Zr3GeO8 (space group I-42m) (-0.8% (001) biaxial strain) was studied in PET-OMat-S (machine-learned potential), where its E_strain equals 2.090 meV atom⁻¹ and its mean in-plane stress (negative in compression) equals -3.736 GPa.
Within MACE-MPA-0 (machine-learned potential), NaLaHf2O6 (space group P4/mmm) (9 GPa) is found to have an atomic volume of 13.2 Å3/atom.
Within GGA-PBE, ScAlTe2H2 (space group Pmm2) (4 GPa) is found to have an average DOS within approximately ±0.2 eV of the Fermi level of 0.200 states/eV per atom.
Nb2ZrO6 (space group Immm) (-2.25% (001) biaxial strain) was studied in GGA-PBE, where its maximum distance from O to its first-shell neighbors equals 2.544 Å and its εzz (z normal to the (001) plane) equals 2.331 %.
Mg2PtPb (space group P63/mmc) (1 GPa) was studied in WC, where its atomic volume equals 20.6 Å3/atom.
CdSb2TiS6 (space group R3) was studied in PBEsol+U, where its computed direct band gap equals 0.883 eV.
Within r²SCAN, hcp Co (5 GPa) is found to have a magnetic moment of 1.72 μB per atom. Experimentally, Co (hcp, P63/mmc) at ambient pressure has a saturation moment per atom of 1.7 μB.
Within HSE03, VO2 (space group I4/m) is found to have a magnetic moment of 0.33 μB per atom.